Simulation summary

Within DD-PBE0 on HSE06 geometries, an Au atom occupying a Si lattice site in alpha-quartz silicon dioxide (P3221) (charge +1, spin 1, about C1 symmetry, nucleus: O with 2 Si at 1.60 to 1.63 Å, 4.17 Å from the atom with the most spin) is found to have an isotropic hyperfine parameter a for ¹⁷O of -0.61 MHz, an electron–nuclear dipolar coupling constant T for ¹⁷O (A∥ = A_iso + 2T) of -4.31 MHz, a ¹⁷O quadrupole coupling constant of -4.79 MHz and a Voronoi atomic spin population ρ of 0.044 electrons.
TiReSi (P-62m) (r2SCAN structure) was studied in DFT (r2SCAN), where its ballistic conductance per unit area across the (0001) plane equals 0.297 ×10¹⁵ S/m², its ballistic conductance per unit area across the (10-10) plane equals 0.139 ×10¹⁵ S/m², its ballistic conductance per unit area across the (11-20) plane equals 0.145 ×10¹⁵ S/m² and its ballistic conductance per unit area across the (10-11) plane equals 0.274 ×10¹⁵ S/m².
A Zn atom (bonded to 4 O; to 3 O without the defect; 2.67 Å from the defect) at interstitial H (charge +1; as a hydroxyl; nearest metals Zn at 2.3 Å, Zn at 2.3 Å, Zn at 2.7 Å, Zn at 2.7 Å and Ga at 2.8 Å) in amorphous In-Ga-Zn oxide (In:Ga:Zn = 2:1:3) was studied in DFT (r2SCAN) (remark: not checked against measurements; a learned potential made the glass; without the cell's charged background, about 0.2 eV higher per unit of positive charge; with the core hole its sign may differ), where its Zn 1s binding energy shift in the initial-state approximation, relative to the Zn mean in the pristine film equals 0.70 eV and its Zn 1s binding energy shift in the initial-state approximation, relative to the same atom without the defect equals -0.55 eV.
In_Ge at the (111) extrinsic stacking fault in Ge (germanium) (Fd-3m) (charge state -1, relative to its bulk site) was studied in r2SCAN (VASP) (remark: not checked against measurements), where its site energy at 1.2 Å from the fault center (cubic stacking) equals 0.004 eV, its site energy at 2.0 Å from the fault center (hexagonal stacking) equals -0.022 eV, its site energy at 4.5 Å from the fault center (hexagonal stacking) equals -0.026 eV, its site energy at 5.3 Å from the fault center (cubic stacking) equals -0.003 eV and its site energy at 8.6 Å from the fault center (cubic stacking) equals 0.004 eV.